Compound & Symmetry & System & Functional & Remark & Result \\
\hline
MgO & Fm-3m & interstitial Fe, charge +3, 5 unpaired electrons, no free-carrier scattering & HSE06 (partly with r2SCAN force constants) + T-matrix and Boltzmann transport & the same calculation in r2SCAN missed its lab check on dopants that give free carriers; the defect's scattering is probably a little low; leaves out scattering by the defect's spin or reorientation & number density of defects degrading the 300 K lattice thermal conductivity by 10% 8e+18 per cm³; number density of defects degrading the 300 K lattice thermal conductivity by 50% 1.2e+20 per cm³ \\
4H-silicon carbide & P6₃mc, no. 186 & silicon-site beryllium neighboring carbon-site phosphorus (BeSi–PC), 4H polytype, charge 0, spin 1/2, on the hexagonal site of Si and the quasi-cubic site of C, about C1 symmetry, nucleus: C with 1 Be at 1.85 Å and 3 Si at 1.86 to 1.88 Å, 2.91 Å from the atom with the most spin & DD-PBE0 on HSE06 geometries & - & ¹³C Fermi contact term a 30.2 MHz; axial component b of the carbon-13 hyperfine tensor (A∥ = a + 2b) 16.9 MHz; atomic spin population (Voronoi partitioning) 0.167 electrons \\
one adsorbed O atom on an Pd(100) substrate & - & - & DFT (PBEsol) & - & shortest interatomic distance to Pd at the top of the lowest hopping barrier 1.89 Å; saddle-point height over the outermost atom of the clean surface, lowest-energy hopping path 1.31 Å; Bader charge at the transition state for the most favourable hop -0.65 e; adatom spin moment magnitude (Hirshfeld) at the lowest-barrier hopping saddle point 0.00 μ_B \\
O3 adsorbed on bare rutile GeO2(110) & - & coverage 0.93 per nm², intact & RPBE-D3//r2SCAN+rVV10 & depends on the slab's thickness & adsorption energy, negative when adsorption is favourable -0.43 eV \\
non-crystalline In–Ga–Zn oxide with [In]:[Ga]:[Zn] = 3:2:1 & - & In atom (bonded to 5 O at 2.02 to 2.38 Å), quenched structure 7, no defects & HSE06 on r2SCAN geometries & such values missed their lab check, which had only other elements; a learned potential made the glass & C_Q(¹¹⁵In) 225 MHz \\
amorphous Ga-Zn oxide (Ga:Zn = 1:5) & - & Zn atom (bonded to 4 O at 1.92 to 2.07 Å) (the lower in coupling of 2 such), defect-free, quenched sample 5 & HSE06 on r2SCAN geometries & such values missed their lab check; a learned potential made the glass & QCC C_Q for Zn-67 17.3 MHz \\
the aqueous cleavage of the Ga-N bond of Ga(OH)2(H2O)-NHGa(OH)2(H2O) (a cluster model of GaN) by F⁻ & - & 3 further explicit waters, etchant at 1 mol/L, a path on which the metal first binds the new group & LC-ωPBE-D3(BJ)/SMD//B3LYP-D4 & this method missed its lab check; includes the metal's uptake of water; the metal may hold too few waters; forms with a further bridge, which can be much lower, were left out & activation free energy from the separated reactants to the first transition state (Ga–F bond formation) at 25 °C 23.3 kJ/mol \\
indium arsenide & - & arsenic-site hydrogen (HAs), zero net charge, vacancy-interstitial-type complex with hydrogen off-center, concentration 1x10^20 cm^-3 & PBEsol (partly with r2SCAN force constants) + T-matrix and Boltzmann transport & the same calculation in r2SCAN missed its lab check; from a small supercell, whose images affect the defect strongly; the host's gap nearly or wholly closes in this functional; rough, as a distortion around the defect is nearly unstable & lattice thermal conductivity at 300 K with a boundary scattering length of 20 nm 2.11 W/m·K; lattice thermal conductivity at 300 K with a boundary scattering length of 100 nm 3.41 W/m·K; lattice thermal conductivity at 300 K with a boundary scattering length of 1000 nm 5.39 W/m·K \\
In substituting for Hf near the a-HfO₂/a-InGa₃Zn₂O₈ interface & - & z = 1.8 Å into a-HfO₂ (z = 0 at interface 1), bonding neighbors: 6 O & hybrid DFT (HSE06) & one site in one model; a metastable level; this method missed its lab check; includes rebonding & Franck–Condon (vertical) transition level from charge 0 to -1, above Ev of a-InGa₃Zn₂O₈ 3.32 eV; Franck-Condon relaxation energy in charge state -1 after the vertical transition from 0 1.88 eV; mass-weighted distortion ΔQ (0/-1) 19.9 amu^½ Å \\
regular Hf-O bond near the interface of orthorhombic Hf₀.₅Zr₀.₅O₂(100) on amorphous Al₂O₃ & - & 0.0 Å into the amorphous Al2O3 from interface 1, total charge 0, reaction: among the atoms of Hf-O + H2O, a step that breaks Al-O, Al-O, Al-O and O-H and forms Zr-O, Hf-O, Al-O, Al-O, Al-O and O-H & RPBE & one path at one site in one model; not checked against measurements & ΔE = E_final − E_initial 0.36 eV \\
cobalt & P6₃/mmc, no. 194 & under [21̄1̄3] uniaxial tensile stress & DFT (PBEsol) & - & separation of the neighboring cobalt atoms pulled apart most under tensile loading to 0% strain 2.439 Å; separation of the neighboring cobalt atoms pulled apart most under tensile loading to 1% strain 2.460 Å; separation of the neighboring cobalt atoms pulled apart most under tensile loading to 2.5% strain 2.493 Å; separation of the neighboring cobalt atoms pulled apart most under tensile loading to 5% strain 2.550 Å; separation of the neighboring cobalt atoms pulled apart most under tensile loading to 7.5% strain 2.614 Å \\
IGZO & P2/m, no. 10 & zinc-on-gallium antisite neighboring a vacancy on the gallium sublattice (ZnGa–VGa), ordered cations, spin moment of 2 μB in the 0 charge state and 1 μB in the -1 charge state & HSE06 + one-dimensional multiphonon theory & the carrier changes its orbital on the way; one vibration describes it poorly; such values missed their lab check badly, and real capture can be far faster & σn(T = 300 K) for direct multiphonon capture of an electron at a defect of charge 0 1.3e-16 cm²; σn(T = 150 K) for direct multiphonon capture of an electron at a defect of charge 0 1.3e-16 cm²; σn(T = 450 K) for direct multiphonon capture of an electron at a defect of charge 0 1.1e-16 cm²; direct multiphonon electron capture coefficient at 300 K for the defect in charge state 0 3e-09 cm³/s; thermal activation energy of σn near 300 K, electron capture at q = 0 0.00 eV \\
zinc-doped InAlP₂ (P-4m2) containing 3.4×10²⁰ cm⁻³ of substitutional Zn_Al (3.12% of that sublattice) & - & long-range-ordered alloy, regularly spaced neutral dopants, constrained to the pristine r2SCAN cell, no SO coupling & LAK on r2SCAN geometries & not checked against measurements & rms hole–impurity matrix element times supercell volume at momentum transfer 0.48 Å⁻¹, 0.17 eV from the band edge 140 eV Å³ \\
SiHCl₃* → SiCl₃* + H* on the Ni-terminated (100) surface of δ-Ni₂Si (b < a < c setting) with 2.9 PF₃/nm² preadsorbed & - & simulation cell of 1.05 nm² in the surface plane & optB88-vdW//rev-vdW-DF2 & the same calculation in rev-vdW-DF2 missed its lab check on clean surfaces' barriers; the layer rearranges into a higher form than its reference, and a lower one may exist; an adsorbed state may be short-lived; it may split as it lands & activation energy from the adsorbed reactant 0.05 eV \\
ScAl7N8 & Cm & Ag on Al's site, an ordered alloy, on the 2a site with 4 N neighbours at a mean 1.91 Å & hybrid DFT (HSE06) & less sure for a partly filled d or f shell; a charge may not be stable; the carriers may be the host's own; the host's gap may be too narrow & ε(+4/+3) − Ev 0.30 eV; Ec − ε(+4/+3) 5.05 eV \\
a-SiO₂ between two W(110) contacts (1.8 extra O/nm²) & - & O atom (bonded to 2 Si at 1.61 to 1.67 Å with an angle of 126°; 2.4 Å from the defect's centre; 3.4 Å into the amorphous SiO2 from the electrode's outer plane) at an O vacancy (1.7 Å into the amorphous SiO2 from the electrode's outer plane) in a stack & r2SCAN ΔSCF & atoms' shifts narrowly missed their lab check; one small model of the interface; the stack has a lower, rebuilt form; the shift's zero is unsure by a few tenths of an eV & ΔBE(O 1s) vs. the defect-free a-SiO₂ average at 3–5.5 Å from the metal -0.72 eV \\
reaction Rh(hfac)(CO)2(g) + 2 HCOOH(g) → Rh(s) + CF3CHO(g) + 7 CO(g) + 1/2 H2(g) + 3 HF(g) & - & hfac: hexafluoroacetylacetonate & r2SCAN+rVV10//rev-vdW-DF2 & this method missed its lab check, putting depositions too far uphill & ΔEel for the reaction 6.75 eV; reaction Gibbs energy at 200 °C with all gaseous species at partial pressures of 1 bar -0.21 eV; reaction Gibbs energy at 300 °C with all gaseous species at partial pressures of 1 bar -1.51 eV; reaction Gibbs energy at 400 °C with all gaseous species at partial pressures of 1 bar -2.80 eV \\
ordered Hf₀.₅Zr₀.₅O₂ & Pc, no. 7 & hafnium-site strontium neighboring hafnium-site yttrium (SrHf–YHf), polar orthorhombic phase, Hf and Zr in alternate (001) planes, charge 0, spin 1/2, about C1 symmetry, nucleus: Zr with 7 O at 2.06 to 2.23 Å, 2.13 Å from the atom with the most spin & PBEsol on HSE06 geometries & a lower, rearranged state exists & CQ(⁹¹Zr) 31.4 MHz; atomic spin population (Voronoi partitioning) -0.015 electrons \\
a-GeS₂ & - & reaction S-S + HCl → S-Cl + H-S of one molecule with one S-S bond, at a single 2.05 Å bond chosen to give a low transition state, with the attacked S bonded to 1 S and 1 Ge and the departing S bonded to 1 S and 1 Ge at 100° to the bond & rev-vdW-DF2 on r2SCAN+rVV10 geometries & barely checked against measurements; a learned potential made the glass; probably about 0.2 eV too low, to judge by coupled cluster on molecules; the highest of 2 saddles; the attacked bond doesn't fully break & energy of the activated complex relative to the free gas and the bare glass 1.17 eV; barrier height from the molecule's lowest-energy configuration adjacent to the bond 1.31 eV \\
gaseous MgCp(OSiMe3) & - & name: (cyclopentadienyl)(trimethylsiloxo)magnesium & ωB97M-V//ωB97X-D3(BJ) & - & carbon 2p content of the orbital vacated by vertical electron removal 94 %; r_rms of the orbital vacated on vertical ionisation 2.0 Å \\
(101) surface of α-cristobalite SiO₂ with 4.9 Q³ silanols/nm² & - & band of the O-H stretch of weakly hydrogen-bonded OH bonded to Si (2 modes per cell) at the reacting site before the step O-HfCl3* + HCOOH → O-HfCl2(O2CH)* + HCl (earlier: HfCl4 binds at O-H and loses Cl as HCl), lateral cell size 1.6 nm² & DFT (PBEsol) & not checked against measurements; rough, from few k-points & in-plane infrared intensity Ix + Iy per cell 640 km/mol \\
gaseous PBr & - & name: phosphorus monobromide & binary-encounter-Bethe (BEB) theory on G0W0 levels//ωB97X-D3(BJ) & not checked against measurements & rate coefficient for ionization by electron impact (Maxwell–Boltzmann distribution, k_BT_e = 2 eV) 3.6e-16 m³/s; rate coefficient for ionization by electron impact (Maxwell–Boltzmann distribution, k_BT_e = 3 eV) 2.7e-15 m³/s; rate coefficient for ionization by electron impact (Maxwell–Boltzmann distribution, k_BT_e = 5 eV) 1.5e-14 m³/s; rate coefficient for ionization by electron impact (Maxwell–Boltzmann distribution, k_BT_e = 10 eV) 7e-14 m³/s \\
the reaction cyclo[CH(SiH3)CHCHCHCH]* → cyclo[CH(SiH2)CHCHCHCH]* + H* on Ni/Si-terminated NiSi(010) (axes b < a < c) & - & - & RPBE//rev-vdW-DF2 & - & activation energy from the adsorbed reactant 0.10 eV; energy of the activated complex relative to the reactant in the gas phase -0.93 eV \\
non-crystalline In–Ga–Zn oxide with [In]:[Ga]:[Zn] = 5:1:6 & - & Zn atom (bonded to 4 O; 3.79 Å from the defect) at an O vacancy (charge +2; the missing O was bonded to 1 In and 3 Zn; nearest metals Zn at 2.2 Å, In at 2.3 Å, Zn at 2.3 Å, Zn at 2.9 Å and Zn at 3.7 Å) & DFT (r2SCAN) & such values missed their lab check; a learned potential made the glass; includes a lasting rearrangement of the glass & QCC C_Q for Zn-67 17.0 MHz; quadrupolar asymmetry parameter ηQ 0.17 \\